First-principles data

crystal; system; method; remark; result
amorphous InGaZnO_x (In/Ga/Zn molar ratio 1/1/2); "O atom (bonded to 1 In and 2 Zn; 3.58 Å from the defect) at an O vacancy (charge 0; the missing O was bonded to 2 Ga and 1 Zn; nearest metals Ga at 1.6 Å, Ga at 1.6 Å, Zn at 2.4 Å, Zn at 3.2 Å and Zn at 3.6 Å)"; HSE06 on r2SCAN geometries; "such values missed their lab check; a learned potential made the glass"; nuclear quadrupole coupling constant C_Q of ¹⁷O 3.81 MHz
solid Ru(C6H8)(C6H6) (C6H8 has SMILES C1=CCCC=C1); molecular P212121 phase with a 4-formula-unit primitive cell; r2SCAN+rVV10//rev-vdW-DF2; "the same calculation in rev-vdW-DF2 missed its lab check on differences between like compounds; melting and decomposition are ignored; a very soft mode may overstate the entropy and pressure"; "log10 of the 25 °C saturation vapor pressure in Pa -1.9; log10 of the 50 °C saturation vapor pressure in Pa -0.5; log10 of the 100 °C saturation vapor pressure in Pa 1.7; log10 of the 150 °C saturation vapor pressure in Pa 3.3; sublimation temperature T_sub at a vapour pressure of 1 mmHg 386 K"